Calculated properties

Compound  Symmetry  Functional  Remark  Formation energy per atom [eV/atom]
rhombohedral CaCoPH  #166  PBEsol  -  -0.67
cubic CuGeBi  #216  HSE06  -  0.21
cubic MgZnRb2F6  #225  vdW-DF3-opt1  -  -3.06
tetragonal Nb3Co4Cu  #139  MACE-MPA-0 (machine-learned potential)  -  -0.07
tetragonal Ba2Al2O5  #121  PBEsol+D3(BJ)  doubtful: it includes the strain energy of another functional's geometry  -2.98
hexagonal NaZnP  #187  PBEsol  -  -0.38
tetragonal Hf2Ir  #139  LDA  -  -0.71
Hf2MnAu  P4/mmm  RPA@r2SCAN  -  -0.33
cubic SnY3C  #221  PBEsol  -  -0.73
orthorhombic La6Zn3Cd  #38  r2SCAN  -  -0.26
rhombohedral CaTl2O2  #166  rev-vdW-DF2  -  -1.71
monoclinic Na2Ag2Br3I  #5  r2SCAN+D3(BJ)-ATM  doubtful: it includes the strain energy of another functional's geometry  -1.13
Na2ThAs2  P-3m1  PBEsol+D4+SOC  -  -0.76
trigonal Ru2Al2Ge  #164  PBEsol  -  -0.38
monoclinic Al4Se3Po2  #12  r2SCAN+SOC  -  -0.39
trigonal BaNiBiO6  #149  r2SCAN+rVV10  -  -1.32
Cd2HgZnTe2SeS  Pmm2  r2SCAN  -  -0.54
cubic In3PtSn8  #221  HSE06  -  0.01
orthorhombic TaNb3Mo3Pt  #47  r2SCAN+D3(BJ)-ATM  -  -0.27
rhombohedral AuIn2Ga  #160  PET-OMAD-S (machine-learned potential)  -  -0.06
monoclinic LiAlTe2O8  #12  r2SCAN  -  -1.51
tetragonal SrBaZnN2  #107  PBEsol  -  -0.57
rhombohedral Cd3S2Te  #160  vdW-DF3-opt1  -  -0.54
tetragonal Y2ZnGeN4  #82  LDA  -  -1.10